rhombohedral InGaS3 (No. 161), biaxially strained by -1.5% in the (0001) plane
functional: r2SCAN meta-GGA
volume per atom: 19.8 Å^3/atom